Q: What does DFT-r2SCAN give for HgPdZr in Pnma?
A: The net spin moment is 0.00 μ_B/atom.

Q: What does r2SCANh give for Sr3TeO6 in P21/c?
A: The net spin moment is 0.00 μ_B/atom.

Task: estimate the r2SCAN+rVV10 result for Ti5Fe2Ru8Sn2Si3 in R-3m.
Answer: net spin moment 0.00 μ_B/atom

Q: What does DFT-r2SCAN give for KBaGaTeO6 in F-43m?
A: The net spin moment is 0.00 μ_B/atom.

Task: estimate the DFT-HSE06 result for pyrochlore Ti2Tm2O7 (remark: 4f moments left out).
Answer: net spin moment 0.00 μ_B/atom

Q: What does DFT-r2SCAN give for TcSb in P213?
A: The net spin moment is 0.00 μ_B/atom.

Q: What does DFT-r2SCAN give for HfAlF7 in Pnma?
A: The net spin moment is 0.00 μ_B/atom.

Task: estimate the DFT-r2SCAN result for Al3In2Y3O12 in Ia-3d.
Answer: net spin moment 0.00 μ_B/atom

Task: estimate the r2SCAN+rVV10 result for ZnCdAgTe3 in C2/m (remark: the magnetic order is undecided).
Answer: net spin moment 0.02 μ_B/atom

Task: estimate the DFT-r2SCAN result for BeCu2SiTe4 in I-42m.
Answer: net spin moment 0.00 μ_B/atom

Q: What does r2SCAN+rVV10 give for In15B2As15S62F2 in P1?
A: The net spin moment is 0.00 μ_B/atom.

Q: What does DFT-HSE06 give for chalcopyrite In0.5Al0.5As in I-42d?
A: The net spin moment is 0.00 μ_B/atom.

Q: What does r2SCAN+rVV10 give for TeO3 in Im-3?
A: The net spin moment is 0.00 μ_B/atom.

Task: estimate the DFT-r2SCAN result for AlGaZnGeN4 in P21.
Answer: net spin moment 0.00 μ_B/atom

Task: estimate the r2SCAN+rVV10 result for Zr2C in R-3m.
Answer: net spin moment 0.00 μ_B/atom

Q: What does r2SCAN+U give for RhMnSm2O6 in P-1 (remark: 4f moments left out)?
A: The net spin moment is 0.00 μ_B/atom.

Q: What does DFT-r2SCAN give for β-YSF?
A: The net spin moment is 0.00 μ_B/atom.

Q: What does DFT-r2SCAN give for Be3BaO4 in P-62c?
A: The net spin moment is 0.00 μ_B/atom.

Task: estimate the DFT-r2SCAN result for Bi2Al3Zr11Cs2 in I4/mmm.
Answer: net spin moment 0.00 μ_B/atom

Q: What does DFT-r2SCAN give for Ga3Ni2Co in P-3m1?
A: The net spin moment is 0.00 μ_B/atom.

Task: estimate the DFT-r2SCAN result for BaSb2O6 in P-31m.
Answer: net spin moment 0.00 μ_B/atom

Task: estimate the DFT-r2SCAN result for cubic Ti2C.
Answer: net spin moment 0.00 μ_B/atom

Task: estimate the DFT-r2SCAN result for Pt9Ni10H2 in R-3m (remark: the magnetic order is undecided).
Answer: net spin moment 0.34 μ_B/atom

Task: estimate the DFT-r2SCAN result for BiAuK2 in Cmcm.
Answer: net spin moment 0.00 μ_B/atom